Simulation summary

aluminum nitride, substitutional Mn impurity at the Al site, charge +1, spin 3/2, about Cs symmetry, nucleus: Al with 4 N at 1.87 to 1.94 Å, 3.05 Å from the atom with the most spin, mean of 2 alike | PBEsol on HSE06 geometries | ²⁷Al CQ 5.83 MHz | atomic spin population (Voronoi partitioning) 0.007 electrons
corundum (alumina), Cu in an interstitial position next to a substitutional Ga impurity at the Al site, charge 0, spin 1/2, about C3 symmetry, nucleus: Al with 6 O at 1.85 to 2.00 Å, 2.79 Å from the atom with the most spin, mean of 3 alike | DD-PBE0 on HSE06 geometries (remark: this charge is never the stable one) | ²⁷Al CQ -3.96 MHz | atomic spin population (Voronoi partitioning) -0.001 electrons